hydrogen interstitial in low-density a-InGaZnO₄ with a density of 5.53 g cm⁻³ (site mean) was studied in r2SCAN + transition-state theory (remark: a learned potential made the glass; not checked against measurements), where its log10 of the lowest-barrier hop's rate per second (charge +1, the proton moves to another O, at 100 °C) equals 5.2, its log10 of the lowest-barrier hop's rate per second (charge +1, the proton moves to another O, at 250 °C) equals 7.4 and its log10 of the lowest-barrier hop's rate per second (charge +1, the proton moves to another O, at 400 °C) equals 8.5.